DFT results

an extra Ag atom in amorphous Si4O5N2, mean over cells' lowest sites by PBEsol on r²SCAN geometries (remark: not checked against measurements; a learned potential made the glass; charge or spin leaves the guest in some cells; inside a band) => transition level above valence band (+2/+1) -0.83 eV